First-principles data

Crystal  System  Functional  Remark  Piezoelectric stress constant e31 [C/m2]  Piezoelectric stress constant e32 [C/m2]  Piezoelectric stress constant e15 [C/m2]  Piezoelectric stress constant e24 [C/m2]
Pca2_1 ZrO2:(Y,Si) with 6.25% Y and 3.12% Si on the cation sublattice and 1.56% charge-compensating V_O on the O sublattice  stress-free, one quasi-random Zr29Y2SiO63 cell, single domain, axis 1 the long one and 3 along the polarization as counted from fluorite  DFT-PBEsol  not checked against measurements  -0.45  -1.09  0.09  0.86
Y-substituted polar orthorhombic ZrO2 with Y on 12.5% of cation sites and 3.12% of the O sites vacant to compensate it  (111) film at +2% biaxial strain, one quasi-random Zr28Y4O62 cell, single domain, axis 1 the long one and 3 along the polarization as counted from fluorite  DFT (r2SCAN)  not checked against measurements; the polar phase is strongly distorted; a more distorted form of the stress-free polar phase is lower  -1.57  -1.98  -0.06  0.93
Yb-substituted polar orthorhombic ZrO2 with Yb on 12.5% of cation sites and 3.12% of the O sites vacant to compensate it  stress-free, one quasi-random Zr28Yb4O62 cell, single domain, axis 1 the long one and 3 along the polarization as counted from fluorite  DFT (LDA)  not checked against measurements; the polar phase is strongly distorted; the atoms moved further after the cell was relaxed, which leaves some stress  2.92  -1.28  0.11  1.21
polar orthorhombic (Pca21) ZrO2 with Gd on 6.25% of the cation sites and compensating vacancies on 1.56% of the O sites  (001) film at -2% biaxial strain, one quasi-random Zr30Gd2O63 cell, single domain, axis 1 the long one and 3 along the polarization as counted from fluorite  DFT-PBEsol  not checked against measurements  2.51  -1.94  0.25  1.39